r²SCAN gives ordered Ge$_{0.25}$Si$_{0.75}$O$_{2}$ in C2 (under biaxial strain of +1% in the (100) plane) a calculated smallest direct gap of 5.688 eV. GGA-PBE predicts that ordered Sn$_{0.2}$Si$_{0.8}$C in R3m (under biaxial strain of -0.5% in the (0001) plane) has a hole effective mass (harmonic mean over directions) of 0.613 m0, a strain energy per atom of 0.927 meV atom⁻¹ and a ⟨σ$_{∥}$⟩ (tension positive) of -2.492 GPa. r²SCAN+rVV10 gives TiCoCuNi in P4mm a maximum local spin moment of 1.263 μB. GGA-PBE gives HfSn3O8 in P2/m (+1.2% biaxial strain in the (001) plane) an atomic volume of 12.9 Å³ per atom. GGA-PBE gives O$_{6}$SnSr$_{2}$Ti in I4/m a static dielectric constant κ of 35.5. DFT-LDA predicts that HfGeO$_{4}$ (hafnium germanate) in P-4m2 has a calculated energy band gap of 1.13 eV. DFT-LDA predicts that wurtzite gallium nitride has a minimum optical phonon frequency ω$_{min}$ at the Γ point (imaginary modes negative) of 137.8 cm-1. PW91 predicts that GeNi$_{3}$PdSi$_{3}$ in Pm (under biaxial strain of -1.5% in the (100) plane) has an electronic DOS in a window of about ±0.2 eV centered on the Fermi energy of 0.269 states/eV per atom. r²SCAN predicts that ordered SrHf$_{0.5}$Ti$_{0.5}$O$_{3}$ in Amm2 (under biaxial strain of +3% in the (001) plane) (remark: doubtful) has a shortest bond length from Ti to its first coordination sphere of 1.861 angstrom. GGA-PBE predicts that ordered Sc$_{0.8}$Ga$_{0.2}$N in C2/m (remark: doubtful: it includes the strain energy of another functional's geometry) has a ΔH$_{f}$ of -1.74 eV per atom. AM05 predicts that TaW$_{2}$Zr in P2/m (with the lattice vectors of TaNbW$_{2}$) has an electronic DOS in a window of about ±0.2 eV centered on the Fermi energy of 1.038 states/eV per atom and a mean Fermi velocity ⟨v$_{F}$⟩ of 4.579 10⁵ m/s. mBJ predicts that O$_{9}$Pb$_{3}$Ti$_{2}$Zr in Cmmm (remark: doubtful) has a m$_{e}$* of 0.91 m0. BLYP gives Ti3CN2 in C2/m an electronic DOS in a window of about ±0.4 eV centered on the Fermi energy of 0.363 states/eV per atom. r²SCAN predicts that FeS (iron(II) sulfide) in P4/nmm (remark: not the ground state; doubtful: it relaxed to a cell whose proportions differ from the given one's by over 8%) has an electronic DOS in a window of about ±0.2 eV centered on the Fermi energy of 0.580 states/eV per atom, a mean Fermi velocity ⟨v$_{F}$⟩ of 3.249 10⁵ m/s, a spin polarization near E$_{F}$ of -56.10 % and a maximum local spin moment of 3.460 μB. Experimentally, FeS (hexagonal) has an ordered moment of 4 μB (for Fe, neutron diffraction). GGA-PBE gives AgGa$_{3}$Sm in I-4m2 (with the lattice vectors of SmCuGa$_{3}$) an electronic DOS in a window of about ±0.2 eV centered on the Fermi energy of 1.751 states/eV per atom, a spin polarization near E$_{F}$ of 81.85 % and a maximum local spin moment of 5.416 μB. GGA-PBEsol gives CPb$_{3}$ in Pm an electronic DOS in a window of about ±0.4 eV centered on the Fermi energy of 0.386 states/eV per atom.